Simulation summary

1. RbCr(C2O4)2·2H2O in C2/m: r2SCAN+U bulk modulus 21 GPa
2. SrLa2GeN4 in Cmcm: DFT-r2SCAN bulk modulus 108 GPa
3. Tm₂OS₂ in P2₁/c: DFT-r2SCAN bulk modulus 104 GPa
4. Y2Cu in Pnma: DFT-r2SCAN bulk modulus 56 GPa